According to SevenNet-0 (machine-learned potential), Ag1 Br6 Na1 Pt1 (P312, #149) has an average volume per atom of 30.3 Å³ per atom.